- Sr3Hf2O7 in Cmc21: DD-r2SCANH with spin-orbit coupling calculated bandgap energy 6.98 eV
- LiPdAl2 in Fm-3m, cubic: time-dependent r2SCAN energy loss at the strongest EEL peak by time-dependent density functional theory 17.3 eV
- wurtzite-stannite Cu2HgSiS4, temperature: 300, mass of: Hg, mass: 63.5: Boltzmann equation in r2SCAN, with Hg's mass set to 63.5 κl,avg (300 K, BTE, r2SCAN, mass of one element modified) 2.35 W m⁻¹ K⁻¹, lattice thermal conductivity along the most conductive direction at room temperature (BTE, r2SCAN, atomic mass of one element changed) 2.63 W m⁻¹ K⁻¹, minimum over directions of the lattice thermal conductivity κl at room temperature from r2SCAN Boltzmann transport with mass substitution on one element 1.95 W m⁻¹ K⁻¹, ratio of κph along the most conductive direction to that along the least conductive at room temperature with one element assigned a different mass (Boltzmann transport, r²SCAN meta-GGA) 1.35, mean phonon thermal conductivity of the isotopically pure crystal at room temperature from the Boltzmann transport equation in r2SCAN, with the mass of one element altered 2.36 W m⁻¹ K⁻¹, mean phonon Γ/ω at room temperature (r2SCAN BTE, atomic mass of one species altered) 3.93 %
- Dy3MgIn in Cmcm, orthorhombic, (010) surface: r2SCAN work function φ 3.20 eV
- Cr2UO6 in P-31m: Boltzmann equation in r2SCAN+U (remark: without scattering by spins) lattice thermal conductivity anisotropy κ_max/κ_min at room temperature (r2SCAN+U, BTE) 1.07, smallest principal value of the lattice thermal conductivity tensor at room temperature from the Boltzmann transport equation with r²SCAN+U 24.18 W m⁻¹ K⁻¹, r2SCAN+U BTE lattice thermal conductivity κ_lat at room temperature, averaged over x, y and z 24.73 W m⁻¹ K⁻¹, r2SCAN+U direction-averaged lattice thermal conductivity κL for 20 nm grains at room temperature 6.89 W m⁻¹ K⁻¹
- BaMg2S3 in Cmcm, orthorhombic: r2SCAN+rVV10 wavenumber of the lowest optical phonon at the Γ point 63 cm^-1, ω_max(Γ) with LO–TO splitting 444 cm^-1
- LaPdSb in P63/mmc, hexagonal, (10-11) surface: r2SCAN+rVV10 E_surf 1.20 J m⁻²
- Cd3Se2S in Cc, monoclinic, (33-1) surface: r2SCAN E_surf 0.40 J m⁻²
- Na2CuO2 in Immm, orthorhombic: r2SCAN modulus of elasticity in shear 26 GPa, tensile modulus 70 GPa
- MgCd2O3 in Cmc21, orthorhombic: AMSET without the carriers' screening of phonons (r2SCAN's bands fitted to HSE06's, with spin-orbit coupling) hole mobility at 900 K (AMSET) 0.0 cm²/Vs, (S²σ)_max for hole doping (AMSET, T = 900 K) 3.1 μW/(cm K²), AMSET thermopower at 900 K for 10¹⁹ cm⁻³ hole doping 645 μV/K, peak p-type ZT at 900 K with an assumed lattice thermal conductivity 0.27, AMSET-calculated p-type mobility at 900 K along the axis with the second-highest mobility 0.0 cm²/Vs, Fröhlich scattering rate for holes in the pristine material at 900 K 777.5 per ps
- Pd2Si in I4/mmm, (213) surface: r2SCAN E_surf 1.23 J m⁻²
- Li2BeI4 in Pnma: r2SCAN+rVV10 calculated bandgap energy 4.54 eV
- Mg2CoTa2O8 in C2/c, monoclinic, temperature: 300: HSE06 (remark: without scattering by spins) largest eigenvalue of the κl tensor at room temperature (HSE06 + BTE) 5.37 W m⁻¹ K⁻¹, directionally averaged lattice thermal conductivity κL of the isotopically pure crystal at room temperature from the HSE06 phonon BTE 4.38 W m⁻¹ K⁻¹, BTE-calculated a-axis lattice thermal conductivity κL at room temperature at the HSE06 level 3.87 W m⁻¹ K⁻¹, bb component of the lattice thermal conductivity tensor at room temperature (BTE with HSE06 force constants) 3.96 W m⁻¹ K⁻¹, lattice thermal conductivity along the c axis at room temperature (BTE, HSE06) 5.28 W m⁻¹ K⁻¹
- SrSb2Se4 in R-3m, rhombohedral: a learned potential, harmonic, on a structure that the potential relaxed and DFT didn't minimum optical mode frequency at Γ from a machine-learning force field (MLFF, imaginary modes negative) 33 cm^-1, ML-potential frequency of the top Gamma-point phonon excluding the LO shift 206 cm^-1, lowest cell-doubling zone-boundary phonon frequency (MLIP, imaginary modes shown as negative) 20 cm^-1, largest imaginary phonon frequency from a machine-learning potential (given as negative, 0 if none) 0 cm^-1, upper limit of the phonon spectrum predicted by an ML potential 220 cm^-1, average phonon frequency from a machine-learning interatomic potential 112 cm^-1
- Nd3CuSiS7 in P63: r2SCAN+rVV10 average volume per atom 21.4 Å³ per atom
- KZnPO4 in Pna21, orthorhombic: r2SCAN formation energy per atom -2.31 eV atom⁻¹
- Cu3InO6 in Cmmm: r2SCAN+U formation energy per atom -0.86 eV atom⁻¹
- W2Fe21B6 in Fm-3m, cubic: r2SCAN net magnetization 1.60 μ_B/atom
- Y2Mn2Si2C in C2/m, monoclinic: r2SCAN formation energy per atom -0.65 eV atom⁻¹
- BaAuZn in P63/mmc, hexagonal: r2SCAN volumetric mass density 7.94 g/cm3, E_hull (compound itself excluded from the hull) -2 meV per atom, E_coh 2.90 eV atom⁻¹, density of states at the Fermi level 0.71 per eV per atom
- zinc-blende MgTe: Boltzmann equation in the hybrid HSE06 off-diagonal fraction κOD/κL at room temperature from phonon Boltzmann transport at the HSE06 level 1.00 %, lattice thermal conductivity anisotropy ratio κ_max/κ_min at room temperature (BTE, HSE06) 1.00, HSE06 Boltzmann-transport lattice thermal conductivity κl along the poorest-conducting direction at room temperature 17.69 W m⁻¹ K⁻¹, mean ratio of phonon linewidth to phonon frequency at room temperature from the Boltzmann equation with HSE06 force constants 0.80 %, directionally averaged HSE06 κL at room temperature 17.7 W m⁻¹ K⁻¹
- MnPt in P4/mmm, tetragonal: r2SCAN formation energy per atom -0.76 eV atom⁻¹
- SrNdAlO4 in I4mm, tetragonal: r2SCAN volumetric mass density 6.20 g/cm3, E_hull (compound itself excluded from the hull) 0 meV per atom
- CrV2S4 in C2/m, monoclinic: Meep, on r2SCAN wire grid polarizer contrast ratio at 248 nm 35.8 dB, transmission of the wire grid at 248 nm 43 %
- Rb4MgF6 in R-3c: r2SCAN+rVV10 volumetric mass density 3.96 g/cm3, E_hull (compound itself excluded from the hull) 30 meV per atom, E_coh 4.16 eV atom⁻¹
- LiCrTiO4 in P4322, tetragonal: r2SCAN+U formation energy per atom -2.80 eV atom⁻¹
- Li2RuO3 in C2/m: r2SCAN average volume per atom 8.8 Å³ per atom
- gamma-Ti3O5 in C2/c: r2SCAN net magnetization 0.25 μ_B/atom
- BaGa2Sb2O7 in R32, rhombohedral, (10-14) surface: r2SCAN E_surf 0.74 J m⁻²
- As2Se3 in Pnma, orthorhombic: HSE06+D3 calculated minimum direct energy gap 1.27 eV, volumetric mass density 5.62 g/cm3, E_hull (compound itself excluded from the hull) 23 meV per atom; vs measured: As2Se3 (amorphous, glass): density 4.69 g/cm³; As2Se3 (phase not stated): smallest direct gap 2.0 eV (single crystal, 300 K, optical absorption)
- TeSeO4 in Ima2: HSE06 formation energy per atom -0.81 eV atom⁻¹
- Cu3MgV4O14 in P1, triclinic: r2SCAN+U wavenumber of the lowest optical phonon at the Γ point 56 cm^-1